[r²SCAN] Mn8Rh (I4/mmm), (332) surface: surface energy = 1.9 J/m2
[r²SCAN] Li5Cd7 (C2/m): resistivity at 300 K of a square wire 8 nm wide in r2SCAN, with any correction for spin-orbit coupling = 28.0 μΩ cm, Drude lifetime of the electrons at 300 K in r2SCAN, with any correction for spin-orbit coupling = 10.6 fs, phonon-limited resistivity at 77 K by Ziman's formula in r2SCAN, with any correction for spin-orbit coupling = 2.68 μΩ cm, plasma energy in r2SCAN, with any correction for spin-orbit coupling = 5.85 eV, rise of the phonon-limited resistivity with temperature at 300 K in r2SCAN, with any correction for spin-orbit coupling = 0.355 % per K, ratio of the highest to the lowest resistivity by direction = 1.25
[Boltzmann equation in r2SCAN+U] CuY2Ge4O12 (P-1, triclinic) (remark: without scattering by spins): ratio of the lattice thermal conductivity in r2SCAN+U at 300 K in the best direction to that in the worst = 1.46, lattice thermal conductivity in r2SCAN+U at 300 K in the worst direction = 3.11 W/(m K), mean lattice thermal conductivity at 300 K by the Boltzmann equation in r2SCAN+U = 3.85 W/(m K)
[HSE06] CrOF (Pmmn, orthorhombic): calculated band gap = 4.1 eV
[HSE06] Ag2GaAlS4 (I-4): calculated band gap = 2.7 eV
[r²SCAN] Tl3Na (I4/mmm, tetragonal): volume = 28 Å³/atom
[r²SCAN] Sc3Te2S2 (R-3m, rhombohedral): calculated band gap = 0.0 eV
[r²SCAN] Fe4ErB (P6/mmm, hexagonal), (11-22) face: work function = 3.8 eV
[Boltzmann equation in PBEsol] Li2CaGeO4 (I-42m), temperature: 300, grain: 20: mean lattice thermal conductivity at 300 K by the Boltzmann equation in PBEsol = 6.71 W/(m K), lattice thermal conductivity in its worst direction at 300 K by the Boltzmann equation in PBEsol = 4.82 W/(m K), ratio of the best direction's lattice thermal conductivity to the worst's at 300 K by the Boltzmann equation in PBEsol = 1.59, mean width of the phonons, as a share of their frequency, at 300 K by the Boltzmann equation in PBEsol = 2.15 %, share of the lattice thermal conductivity that is tunnelling between modes at 300 K by the Boltzmann equation in PBEsol = 5.44 %, mean lattice thermal conductivity in grains of 20 nm at 300 K by the Boltzmann equation in PBEsol = 3.67 W/(m K)
[r²SCAN] Sr2CuCoN2 (P42/mnm): largest atomic moment = 1.50 μB, magnetisation = 0.00 T, size of the spin polarisation at Fermi level = 0.00 %, lead of parallel spins over the best other order = -18 meV per magnetic atom
[Boltzmann equation in r2SCAN+U] CoCu2SiO5 (C2/c, monoclinic), temperature: 300: mean width of the phonons, as a share of their frequency, in r2SCAN+U at 300 K = 4.5 %, share of the lattice thermal conductivity that is tunnelling between modes at 300 K by the Boltzmann equation in r2SCAN+U = 24.98 %
[r²SCAN] Cu2CaSiTeSe3 (Cm, monoclinic): lattice thermal conductivity along a at 300 K by the Boltzmann equation in r2SCAN = 1.14 W/(m K), lattice thermal conductivity along b at 300 K by the Boltzmann equation in r2SCAN = 1.39 W/(m K), lattice thermal conductivity along c at 300 K by the Boltzmann equation in r2SCAN = 1.21 W/(m K), free path beyond which half of the heat is carried at 300 K by the Boltzmann equation in r2SCAN = 24.8 nm, mean lattice thermal conductivity with one isotope of each element at 300 K by the Boltzmann equation in r2SCAN = 1.26 W/(m K), share of the heat-carrying phonons' scattering that is by four-phonon collisions in r2SCAN at 300 K = 11.1 %